At the r2SCAN level, La3Mg4Sn4 [No. 71] (no spin) shows a formation energy from the elements of -0.6 eV atom⁻¹.
According to r2SCAN, dizirconium silicide (Zr2Si) [No. 140] has an energy released on H2 uptake of 1.74 eV per molecule and a relative mass taken up as H2 in the first step of 0.48 %.